Computed values

the reactant complex of the gas-phase abstraction TaI5 + GeH3 → TaI4 + GeH3I, doublet / ωB97X-D3(BJ) / net spin population on the first reactant fragment 0.13
atomic N on the stepped Ir(211) surface, the most weakly bound atom of an adsorbed layer of 9.6 N atoms/nm² (7 per cell), with the others left on the surface, most stable site / rev-vdW-DF2 (remark: metastable, as a structure with two adatoms bonded lies lower) / lowest of the three vibrational frequencies of N (host atoms fixed) 452 cm⁻¹ / intermediate frequency among the three frozen-host vibrational modes of the nitrogen atom 523 cm⁻¹ / ν_max(N) (highest of 3 modes, fixed host) 570 cm⁻¹
alpha-quartz SiO2 [P3_221], Mg_Si-Mg_Si, charge -1, spin 1/2, about C1 symmetry, nucleus: O with 1 O at 1.32 Å and 1 Si at 1.70 Å, 1.32 Å from the atom with the most spin / HSE06 / a_iso(¹⁷O) -28.2 MHz / uniaxial hyperfine constant b of the oxygen-17 nucleus (A∥ = a + 2b) -49.8 MHz / oxygen-17 quadrupole coupling constant (QCC) -13.7 MHz / asymmetry parameter of the electric-field-gradient (EFG) tensor 0.31 / net unpaired spin inside the atomic Voronoi polyhedron 0.261 electrons / N_s↑ − N_s↓ in the atom's PAW sphere 0.005 electrons
aqueous cleavage of the Si-O bond of Si(SiH3)3-OH (a cluster model of silicon) by OH⁻, 3 further explicit waters, etchant at 1 mol/L, associative path / r2SCAN-D4/SMD//B3LYP-D4 (remark: this method missed its lab check) / ΔG of the reactant complex vs. separated reactants (25 °C) -23.8 kJ/mol / G(TS1) − G(separated reactants) for Si–O bond formation with H transfer at 25 °C 30.7 kJ/mol / relative Gibbs energy of the intermediate adduct (25 °C, separated reactants taken as zero) 11.2 kJ/mol / Gibbs free energy change ΔG on going from the separated reactants to the second TS (Si–O scission) at 25 °C 33.4 kJ/mol / ΔG of the product complex vs. separated reactants (25 °C) -20.4 kJ/mol
amorphous mixed oxide of indium, gallium and zinc in the atomic proportions 1:4:1, O atom (bonded to 3 Ga; 2.92 Å from the defect) at an O vacancy holding two H (charge 0; as two H on metals; the missing O was bonded to 1 In, 1 Ga and 1 Zn; nearest metals Ga at 1.7 Å, Zn at 2.1 Å, In at 2.3 Å, Ga at 3.3 Å and Ga at 3.7 Å) / r2SCAN (remark: not checked against measurements; a learned potential made the glass; with the core hole its sign may differ) / initial-state O 1s core-level binding energy shift relative to the O average in the defect-free film 0.36 eV / initial-state O 1s core-level shift (CLS) from the same atom's binding energy in the pristine structure 0.04 eV
polar o-phase of ZrO2 (Pca2₁), clamped to the polar phase's (011) plane at -1% biaxial strain, in its own lowest orientation / HSE06 on r2SCAN+rVV10 geometries (remark: not checked against measurements) / theoretical band gap 5.55 eV
ferroelectric Pca2_1 HfO2(001) film sandwiched between Ti-terminated TiB2(0001) electrodes under short-circuit conditions, 8 cation planes thick, AlB2-type TiB2 strained to fit the film, abrupt single-domain model, polarization counted from cubic fluorite / RPBE on r2SCAN+rVV10 geometries (remark: not checked against measurements) / electric field in the film perpendicular to the interfaces (positive in the polarisation direction) -2.2 MV/cm
reaction in which HF2⁻ cleaves the Hf–N bond of Hf(OH)3-NHHf(OH)3, a model fragment of an oxidised hafnium nitride surface, in an aqueous medium, 3 further explicit waters, etchant at 1 mol/L, a path on which the metal first binds the new group / ωB97M-V/SMD//B3LYP-D4 (remark: this method missed its lab check; includes the metal's uptake of water; the metal may hold too few waters; forms with a further bridge, which can be much lower, were left out) / ΔE_elec(separated reactants → IM1, bond unbroken, new metal-bound group other than H2O) -306.5 kJ/mol / electronic energy of the second transition state (formation of the Hf–F bond) with respect to the isolated reactants -277.1 kJ/mol / electronic energy of the second intermediate (bond intact, new non-water ligand on the metal) relative to separated reactants -337.8 kJ/mol